Simulation summary

With r²SCAN, we obtain for an O atom (bonded to 2 In and 1 Ga; to 1 In and 2 Ga without the defect; 2.09 Å from the defect) at an O vacancy (charge +2; the missing O was bonded to 1 In and 2 Ga; nearest metals In at 2.1 Å, Ga at 2.6 Å, Ga at 2.7 Å, Ga at 2.8 Å and Zn at 3.0 Å) in am-InGaZnO₄ (remark: such values missed their lab check; a learned potential made the glass; includes a lasting rearrangement of the glass) a ¹⁷O quadrupolar coupling constant C_Q of 5.69 MHz and an electric field gradient asymmetry parameter of 0.79.